Computed values

| crystal | space group | system | functional | result |
|---|---|---|---|---|
| Zn4SeSTe2 | I-4 | - | SG4 | compression modulus 60 GPa |
| Hf3IrSb2Zr3 | #157 | neutral Hf-site vacancy, relative to the pure elements, supercell of 27 atoms | PET-OMat-S (machine-learned potential) | formation enthalpy 2.17 eV |